First-principles data

Crystal; Symmetry; Case; Functional; Remark; Result
gallium nitride; P6_3mc; Al_Ga at a perfect a-type screw dislocation in the basal plane, Burgers vector 1/3⟨11-20⟩, line along ⟨11-20⟩, core structure: shuffle set, in the middle of a six-membered ring, one defect per 12.7 Å of line; dielectric-dependent r2SCAN hybrid on r2SCAN geometries; "the same calculation in r2SCAN missed its lab check in Si; only the best place tried, as it's hardly bound or is repelled"; segregation energy to the dislocation for charge state 0, sign chosen so that positive means attraction -0.01 eV
gaseous AlH2(NEtMe2); -; name: (ethyldimethylamine)dihydridoaluminium; ωB97X-D3(BJ); -; "Al(center)–H(ligand) distance 1.613 Å; Al–N distance 2.078 Å; H–Al–H angle 117 deg; H–Al–N angle 97 deg"